DFT results

Calculations on Sc3Hf6Ir6PdPt2Bi3Sb6 [Imm2] with r²SCAN yield a shear elastic modulus of 66 GPa and a modulus of elasticity of 171 GPa.
With r2SCAN+rVV10, we obtain for InGeSe$_{3}$ [P$\bar{3}$1m, trigonal] a r2SCAN-BTE κ$_{l}$ ∥ a at 300 K of 4.51 W/m-K, a lattice contribution to the thermal conductivity along b at 300 K (Boltzmann transport, r2SCAN meta-GGA) of 4.51 W/m-K, a thermal-conductivity-weighted median phonon mean free path at 300 K from r2SCAN BTE calculations of 49.9 nm, a r2SCAN-BTE orientationally averaged lattice thermal conductivity at 300 K in the isotopically pure limit of 3.46 W/m-K, a four-phonon contribution to the total scattering rate of heat-carrying phonons at 300 K (BTE, r2SCAN) of 7.0 % and a maximum over directions of the lattice thermal conductivity (LTC) at 300 K using r²SCAN with a dispersion correction of 4.5 W/m-K.
Calculations on Sn2SeS [R3m] with HSE yield a calculated E$_{g}$ (direct) of 0.36 eV, a density ρ of 5.44 g/cm3 and an energy above the convex hull of competing phases of 69 meV per atom.
With r²SCAN, we obtain for Sr2AgCd2V3O12 [I41/acd] (temperature: 300) a r2SCAN-BTE phonon thermal conductivity at 300 K, maximised over all directions of 1.23 W/m-K, a r2SCAN-BTE orientationally averaged lattice thermal conductivity at 300 K in the isotopically pure limit of 1.14 W/m-K, a four-phonon contribution to the total scattering rate of heat-carrying phonons at 300 K (BTE, r2SCAN) of 20.0 %, a thermal-conductivity-weighted median phonon mean free path at 300 K from r2SCAN BTE calculations of 3.1 nm, a r2SCAN-BTE κ$_{l}$ ∥ a at 300 K of 1.09 W/m-K and a lattice contribution to the thermal conductivity along b at 300 K (Boltzmann transport, r2SCAN meta-GGA) of 1.09 W/m-K.
With PBEsol, with the gap widened to HSE06's, we obtain for RhGa$_{3}$Zn$_{2}$O$_{8}$ [R$\bar{3}$m, rhombohedral] (carriers: electrons) an optical dielectric constant ε$_{∞}$ with the gap opened to match HSE06 of 4.1 and a static dielectric constant with the band gap corrected to the HSE06 value of 10.4.
Calculations on Nb3S4 [P63/m] with r2SCAN, from the Fermi surface yield a mean intraband plasma frequency of 1.72 eV.
With r²SCAN, we obtain for half-Heusler PtScSb (temperature: 300, grain: 50) a r2SCAN-BTE phonon thermal conductivity at 300 K, maximised over all directions of 12.23 W/m-K, a r2SCAN-BTE orientationally averaged lattice thermal conductivity at 300 K in the isotopically pure limit of 12.30 W/m-K, a four-phonon contribution to the total scattering rate of heat-carrying phonons at 300 K (BTE, r2SCAN) of 4.4 %, a thermal-conductivity-weighted median phonon mean free path at 300 K from r2SCAN BTE calculations of 84.5 nm, a r2SCAN-BTE κ$_{l}$ ∥ a at 300 K of 12.23 W/m-K and a lattice contribution to the thermal conductivity along b at 300 K (Boltzmann transport, r2SCAN meta-GGA) of 12.23 W/m-K.
Calculations on B-Nb$_{2}$O$_{5}$ [C2/c, monoclinic] with r2SCAN+rVV10 yield a magnetization M of 0.00 μB per atom.
With r²SCAN, we obtain for PdNi$_{7}$ [Fm$\bar{3}$m, cubic] a highest magnetic moment on any atom of 0.88 μ_B, a net magnetization of 0.73 T, a magnitude of the spin polarization at the Fermi level of 77 % and a FM stabilisation energy against the most favourable competing order of 66 meV per magnetic atom.
With r²SCAN, we obtain for Tb2Fe17C [C2/m] (remark: 4f moments left out) a highest magnetic moment on any atom of 2.93 μ_B, a net magnetization of 1.85 T, a magnitude of the spin polarization at the Fermi level of 9 % and a FM stabilisation energy against the most favourable competing order of 123 meV per magnetic atom.
With GGA-PBEsol, we obtain for Y$_{3}$C$_{12}$Se$_{2}$ [P$\bar{3}$m1, trigonal] a ρ$_{ph}$(300 K) along the most conductive axis of 35.02 micro-ohm cm, a resistivity anisotropy ρ$_{max}$/ρ$_{min}$ of 2.45, a phonon contribution to the electrical resistivity at 77 K (Ziman formula) of 8.26 micro-ohm cm, a phonon-limited (1/ρ)(dρ/dT) at T = 300 K of 0.381 % per K, a Drude relaxation time at 300 K of 10.3 fs and a Drude plasma frequency ω$_{p}$ from PBEsol of 3.30 eV.
With r2SCAN+U, we obtain for V$_{2}$MnF$_{6}$ [C2/m, monoclinic] a density ρ of 3.83 g/cm3 and an energy above the convex hull of competing phases of 39 meV per atom.